Calculated properties

With r2SCAN, we obtain for Si-site Nb impurity at the basal 30° Shockley partial dislocation with C core in SiC (silicon carbide) (space group #186) (4H polytype, Burgers vector 1/3⟨1-100⟩, line along ⟨11-20⟩, glide plane (0001), core structure: glide set, with its core atoms paired along the line, one defect per 12.3 Å of line) (remark: this method missed its lab check in Si; the core shifts or is rebuilt, so it depends on the defects' spacing) a defect–dislocation binding energy at E_F = E_V + 0.44 eV, positive for attraction of 0.80 eV and a defect–dislocation binding energy at E_F = E_V + 1.85 eV, positive for attraction of 2.45 eV.